First-principles data

DFT-HSE06 gives Sr₂YAgSe₄ [P2/m] (under an applied pressure of 2 GPa) a computed band gap of 1.53 eV. LAK gives Y₆Al₂C [Fm3̄m] a computed band gap of 0.00 eV. DFT-HSE06 gives Mg₂Hg₂Se₃Te [P3m1] (under biaxial strain of +2% in the (0001) plane, other dimensions fixed) a computed band gap of 0.77 eV. DFT-PBEsol predicts that TaWTi [Amm2] has a computed band gap of 0.00 eV. r2SCAN+SOC gives Ti2TaVC4 [R-3m] a computed band gap of 0.00 eV. DFT-HSE06 predicts that NiGeO₃ [R3c] (remark: not the ground state) has a computed band gap of 3.03 eV. HSEsol predicts that SrPt₂In₂ [I4/mmm] has a computed band gap of 0.00 eV. DFT-HSE06 gives rhombohedral lanthanum aluminate [R3̄c] (uniaxially strained by +1.2% along [11̄00]) a computed band gap of 5.02 eV. In experiments on unstrained LaAlO3 (perovskite, R-3c), the band gap is 5.6 eV. DD-r2SCANH predicts that PbBiO₂F [P2₁/m] has a computed band gap of 4.02 eV. DFT-PBEsol predicts that ScZrIr2 [Fm-3m] has a computed band gap of 0.00 eV. DFT-PBEsol predicts that LuAgZn2 [Fm-3m] has a computed band gap of 0.00 eV. optPBE-vdW gives AgBi3S6 [P-1] (-1.6% uniaxial strain along [010]) a computed band gap of 0.00 eV.